Computed values

With HSE06, we obtain for the scandium indium oxide Sc2In2O (R-3m) a density of states within about 0.2 eV of the Fermi level of 0.347 states/eV per atom.
With HSE06, we obtain for the titanium platinum germanide TiPtGe (P-6m2) a bulk modulus of 189 GPa.
With HSE06, we obtain for stannite CuInS4Zn2 (+0.8% uniaxial strain along [110]) a lattice constant a of 5.508 Å, a lattice constant c of 10.97 Å, a density of 4.365 g/cm³, a mean distance to the nearest neighbour of 2.360 Å, a shortest distance from In to its first shell of neighbours of 2.469 Å and a longest distance from In to its first shell of neighbours of 2.471 Å.
Calculations on As2Ga4NSb (I-42m) (at 1.5 GPa) with r2SCAN yield a volume of 20.1 Å³ per atom.
With HSE06, we obtain for Ca2CdNi2 intermetallic (Immm) a formation energy of -0.16 eV per atom.
With r2SCAN, we obtain for the iron tantalum germanide Fe2TaGe (Fm-3m) a net magnetic moment of 0.25 μB per atom.
Calculations on Ga3In2P3Se2Te (Pmm2) with HSE06 (remark: doubtful: it includes the strain energy of another functional's geometry) yield a formation energy of -0.50 eV per atom.
Calculations on the lithium bismuth antimonide Li6BiSb (P4/mmm) with ωB97X yield a calculated band gap of 4.20 eV.
Calculations on the cadmium beryllium telluride CdBe4Te5 (I-4m2) with r2SCAN yield a mean electron effective mass of 0.38 electron masses.
Calculations on the zirconium tin oxide ZrSn3O8 (Pmmm) with PET-OMat-S (machine-learned potential) yield a mean lattice thermal conductivity at 300 K of 23.37 W/(m K) and a mean lattice thermal conductivity at 300 K with a single isotope of each element of 24.15 W/(m K).
Calculations on CHf2Se (R-3m) with PBEsol yield a bulk modulus of 166 GPa.
Calculations on the francium lutetium selenide FrLuSe2 (R-3m) (+1.6% biaxial strain in the (10-10) plane, other dimensions held) with HSE06 yield a calculated band gap of 2.57 eV.
With HSE06+D3(BJ), we obtain for ordered Al2S2Te0.5Se0.5 (Cm) (-3% biaxial strain in the (100) plane) (remark: without LO-TO splitting) a highest zone-center phonon frequency of 540 cm⁻¹.
Calculations on Co4PtNi intermetallic (P6/mmm) (at 9 GPa) with PBEsol+DMFT yield a calculated band gap of 0.00 eV.
Calculations on Ag2GeSiSe4 (Fmm2) with r2SCAN yield a hole mass (harmonic mean over directions) of 0.572 m_e.
Calculations on PdAuIn2 (P-3m1) with PBEsol yield a resistivity at 300 K of 8.1 μΩ cm.